r2SCAN molecular dynamics run on Si(111) with one Si-H bond per outermost atom, of which 7.8 per nm² are converted to Si-Cl, recoil ejection of SiCl from the surface, 8.435 eV of recoil energy imparted along the outward normal to the entire SiCl moiety, attached via 3 Si–Si bonds with its Si lying 2.06 Å beneath the topmost atom, 1.15 nm² simulation cell, 0 K, single run finished: force on SiCl at 140.08 fs (positive back toward the surface) = 0.35 eV/Å, force on SiCl at 181.07 fs (positive back toward the surface) = 0.17 eV/Å